AlNbCN(11-20) surface (space group P3m1), 8.1-Å-thick slab / r2SCAN / mean distance to the nearest neighbour: 1.930 Å / distance between the film's outermost nuclei: 6.685 Å / shortest distance between two atoms: 1.825 Å
MgScZr2(110) surface (space group P4mm), 8.9-Å-thick slab / r2SCAN / mean distance to the nearest neighbour: 3.052 Å / distance between the film's outermost nuclei: 6.964 Å / shortest distance between two atoms: 2.959 Å
Ti5In6(001) surface (space group Immm), 13.2-Å-thick slab / r2SCAN / mean distance to the nearest neighbour: 2.846 Å / distance between the film's outermost nuclei: 11.81 Å / shortest distance between two atoms: 2.803 Å
Rh8Al(110) surface (space group I4/mmm), 11.3-Å-thick slab / r2SCAN / mean distance to the nearest neighbour: 2.625 Å / distance between the film's outermost nuclei: 9.322 Å / shortest distance between two atoms: 2.598 Å
cubic Rb2PdI6(111) surface, 12.8-Å-thick slab / r2SCAN / mean distance to the nearest neighbour: 2.966 Å / distance between the film's outermost nuclei: 9.664 Å / shortest distance between two atoms: 2.704 Å
CaMgZn2Al (space group I-4m2), (100) surface, 6.3 Å film / r2SCAN / mean distance to the nearest neighbour: 2.629 Å / distance between the film's outermost nuclei: 4.240 Å / shortest distance between two atoms: 2.404 Å
ordered Sn0.5Ge0.5Bi2Te4 (space group P2/m), two-dimensional structure, 2 ML / r²SCAN+rVV10 / mean distance to the nearest neighbour: 3.040 Å / height between the outermost atoms: 25.18 Å / mean spacing of the layers: 14.07 Å
TaAsO5(100) surface (space group P4/n), 10.0-Å-thick slab / HSE06 / mean distance to the nearest neighbour: 1.717 Å / distance between the film's outermost nuclei: 9.604 Å / shortest distance between two atoms: 1.600 Å